DFT results

Within PBE, ordered SnTe0.5Se0.5 (P4/mmm, tetragonal) is found to have a compression modulus of 45 GPa. barium zirconium tin oxide (Ba2ZrSnO6) (Fm-3m, cubic) was studied in rigid-ion Morse (force field), where its compression modulus equals 166 GPa. Within PBEsol, Mg3Zn2O5 (C2/m) is found to have a compression modulus of 171 GPa. Ni2GeSi (Pmc21) was studied in MACE-MPA-0 (machine-learned potential), where its compression modulus equals 148 GPa. Within Stillinger-Weber (force field), ordered Hg0.2Zn0.8S (R3m, rhombohedral) is found to have a compression modulus of 80 GPa. lithium tantalum niobium oxide (Li2TaNbO6) (R3, rhombohedral) was studied in PET-OMAD-S (machine-learned potential), where its compression modulus equals 86 GPa. Within SevenNet-0 (machine-learned potential), CdZn5S2O4 (P3m1, trigonal) is found to have a compression modulus of 88 GPa. Within PBEsol, magnesium cadmium zinc oxide (Mg2CdZnO4) (C2/m, monoclinic) is found to have a compression modulus of 158 GPa. Within SevenNet-l3i5 (machine-learned potential), ordered Mg0.5Zn0.5O (P3m1, trigonal) is found to have a compression modulus of 120 GPa. Within PET-MAD-S 1.6 (machine-learned potential), the Lu-Zr-Au compound LuZrAu4 (C2/m, monoclinic) is found to have a compression modulus of 119 GPa. Ti2CoNiSi2 (Pmn21) was studied in PET-OMat-S (machine-learned potential), where its compression modulus equals 169 GPa. Within MACE-MPA-0 (machine-learned potential), Y3NiPd2Al3 (P-6) is found to have a compression modulus of 82 GPa. Pd4TeSeS6 (P1, triclinic) was studied in PET-MAD-S 1.6 (machine-learned potential), where its compression modulus equals 35 GPa. Within CHGNet 0.3.0+D3(BJ) (machine-learned potential), cubic CdS (F-43m, cubic) is found to have a compression modulus of 60 GPa. Measurements on CdS (hexagonal, P63mc) find a bulk modulus of 59 GPa (293 K, polycrystal average from single-crystal data). Within PBE, barium strontium lead oxide (Ba2SrPbO) (P4/mmm, tetragonal) is found to have a compression modulus of 37 GPa. Within MACE-MPA-0 (machine-learned potential), Ta3Co2WMo3 (R3) is found to have a compression modulus of 210 GPa.